Computed values

AsP in P3m1 by r2SCAN+D3(BJ) => density of states within about 0.4 eV of the Fermi level 0.119 states/eV per atom
ordered WSe0.5Te1.5 in #6, 2D form, 1 layer by r2SCAN+D3(BJ) => mean distance to the nearest neighbour 2.652 Å, height between the outermost atoms 3.938 Å, lattice constant a 3.427 Å, lattice constant b 6.250 Å
Au2Ag7 in #189 by rVV10 => density of states within about 0.4 eV of the Fermi level 0.276 states/eV per atom
Zr3Ir2NiZn2Ga in Cm, neutral Ga-on-Ir antisite, 27-atom cell by OFR2 => density of states within about 0.4 eV of the Fermi level 0.570 states/eV per atom
NaBa3SbO6 in R-3c, neutral O vacancy, 44-atom cell, from the pure elements by MACE-MPA-0+D3(BJ) (machine-learned potential) => defect formation energy 4.70 eV
Sn2Ge3Se2Te3 in #160, neutral vacant Ge site (Va_Ge) (site 3 of 3), 40-atom cell, from the pure elements by DFT (r2SCAN) => defect formation energy -0.17 eV
(100)-oriented In2Ga2AlSb5 surface in #119, 4.4 Å film by HSE12s => ionization potential 5.22 eV
MoPtNi2 in I-4m2, (100) surface, 7.3 Å film by DFT (r2SCAN) => surface energy 2.72 J/m²
PdPbF6 in #148, substitutional O impurity at the F site (O_F), 1 in 24 by RS-DDH (remark: doubtful) => calculated widest gap near the Fermi level 3.093 eV
(100)-oriented CaNiO3 surface in #140, 7.6 Å film by CHGNet 0.3.0 (machine-learned potential) => surface energy 0.71 J/m²
V5Ga3 in #119, neutral vacant Ga site (Va_Ga) (next to 2 Ga and 10 V), 32-atom cell, V-rich by DFT (r2SCAN) => defect formation energy 2.35 eV
TaMo2S6 in #8 by r2SCAN+D3(BJ) => mean distance from S to its 3 nearest neighbours 2.420 Å
SrPtZn in Pnma, (010) surface, 6.7 Å film by hybrid DFT (HSE06) (remark: doubtful) => work function 3.17 eV
(001)-oriented FeAs4 surface in #12, 9.3 Å film by hybrid DFT (HSE06) => density of states within about 0.2 eV of the Fermi level 0.333 states/eV per atom
Ga4Al2N5P in #8 by hybrid DFT (HSE06) => calculated widest gap near the Fermi level 0.965 eV, calculated gap between filled and empty levels 0.965 eV
HfTi2Zn3 in #123, neutral vacant Zn site (Va_Zn) (next to 8 Ti and 6 Zn), 24-atom cell, from the pure elements by PET-OMat-S (machine-learned potential) => defect formation energy 1.74 eV